Calculated properties

* CsGeI3(11-20) (R3m) deposited on BaZnF4(010) (Cmc21): r2SCAN+rVV10 with HSE06 band edges valence offset (film less substrate) 3.79 eV, conduction offset (film less substrate) -2.30 eV
* LiB3O5(100) (Pna21) deposited on HfZrO4(001) (P-1) [baddeleyite (001)]: r2SCAN+rVV10 with HSE06 band edges valence offset (film less substrate) -0.32 eV, conduction offset (film less substrate) 2.73 eV
* BaO2(001) (I4/mmm) deposited on CaMoO4(001) (I41/a): r2SCAN+rVV10 with HSE06 band edges valence offset (film less substrate) 2.53 eV, conduction offset (film less substrate) 1.57 eV
* CuInTe2(103) (I-42d) deposited on AgGaTe2(103) (I-42d), lattice match 2: DFT-HSE06 (remark: not checked against measurements) valence offset (film less substrate) 0.21 eV, conduction offset (film less substrate) -0.02 eV
* SrF2(111) (Fm-3m) deposited on YN(100) (Fm-3m): r2SCAN+rVV10 with HSE06 band edges valence offset (film less substrate) -6.02 eV, conduction offset (film less substrate) 1.98 eV
* RbAlF4(001) (P4/mbm) deposited on Na3OCl(100) (Pm-3m): r2SCAN+rVV10 with HSE06 band edges valence offset (film less substrate) -5.00 eV, conduction offset (film less substrate) 1.00 eV
* Sb2Se3(101) (Pnma) deposited on Cu3TaS4(110) (P-43m): r2SCAN+rVV10 with HSE06 band edges valence offset (film less substrate) -0.29 eV, conduction offset (film less substrate) -1.79 eV
* PdS2(001) (Pbca) deposited on SiB3(110) (Imma): r2SCAN+rVV10 with HSE06 band edges valence offset (film less substrate) 0.52 eV, conduction offset (film less substrate) -0.77 eV
* I-42d CuAlS2(103) on P4/mmm K2PdCl4(001): r2SCAN+rVV10 with HSE06 band edges valence offset (film less substrate) -0.01 eV, conduction offset (film less substrate) 0.07 eV
* ZnSnSb2(110) (I-42d) deposited on YNiSb(110) (F-43m): r2SCAN+rVV10 with HSE06 band edges valence offset (film less substrate) -0.12 eV, conduction offset (film less substrate) -0.16 eV
* ZnSe(100) (F-43m) deposited on ZnGeAs2(100) (I-42d), lattice match 2: r2SCAN+rVV10 with HSE06 band edges (remark: not checked against measurements) valence offset (film less substrate) -0.68 eV, conduction offset (film less substrate) 0.64 eV
* InP(100) (F-43m) deposited on BaZrN2(001) (P4/nmm): r2SCAN+rVV10 with HSE06 band edges valence offset (film less substrate) 0.29 eV, conduction offset (film less substrate) -0.31 eV
* Pna21 ZnGeN2(010) on Fm-3m HfO2(110): r2SCAN+rVV10 with HSE06 band edges valence offset (film less substrate) 1.63 eV, conduction offset (film less substrate) -0.54 eV
* RbDyO2(10-11) (R-3m) deposited on ZnSe(110) (F-43m): r2SCAN+rVV10 with HSE06 band edges (remark: 4f levels left out) valence offset (film less substrate) -0.65 eV, conduction offset (film less substrate) 2.05 eV
* ZnS(110) (F-43m) deposited on CuAlSe2(110) (I-42d): r2SCAN+rVV10 valence offset (film less substrate) -1.28 eV
* AgGaSe2(110) (I-42d) deposited on GeS(100) (Pnma): r2SCAN+rVV10 with HSE06 band edges valence offset (film less substrate) -0.43 eV, conduction offset (film less substrate) -0.73 eV